DFT results

DFT-HSE06 run on MoRuP (space group P-62m) finished: calculated band gap = 0.0 eV; vs observed: MoRuP (Co2P type, Pnma): band gap = 0 eV (a metal, no gap)
HISS run on Cu1 Ga1 La1 (space group Imm2, No. 44), fixed LaPdGa cell finished: calculated band gap = 0.0 eV
DFT-HSE06 run on Ge2 O6 Sc1 Ta1 (space group Amm2, No. 38) finished: calculated band gap = 4.0 eV
DFT (LDA) run on Ag3 Ba1 Y2 (space group P4/mmm, No. 123) finished: calculated band gap = 0.0 eV
DFT-PBEsol run on Cd3 Mg1 O4 (space group P-43m, No. 215), -1.5% uniaxial strain parallel to [110] finished: calculated band gap = 0.4 eV
DFT-HSE06 run on Ag2 Au1 F6 Na3 (space group C2/m, No. 12), under biaxial strain of +1.6% in the (001) plane, other dimensions fixed finished: calculated band gap = 3.5 eV
GW (G0W0@r²SCAN) run on Al2 As1 Cu1 S2 (space group I-4m2, No. 119) finished: calculated band gap = 1.7 eV
SCAN+rVV10 run on Ge2Si3C2 (space group R3m), at 4 GPa finished: calculated band gap = 0.0 eV